We ran RPBE//r²SCAN+rVV10 on the reaction H2O(g) → O(surface) + H2(g) on O-covered Ge(100) at 1.6 O atoms/nm², starting from the clean p(2×2) buckled-dimer surface (1.28 nm² cell) (remark: r2SCAN+rVV10 missed its lab check on metals; a rebuilt layer, which a real surface needn't reach) and found that its mean reaction energy (from zero up to this coverage) is 0.35 eV.
We ran RPBE//r²SCAN+rVV10 on the reaction MoO2Cl2 → MoOCl2* + O* (dissociative adsorption) on bare Pt(111) facet (1.07 nm² cell) (remark: not checked against measurements; its electronic state is in doubt) and found that its reaction energy (from the separated reactants to the product, at the best site found) is 1.07 eV.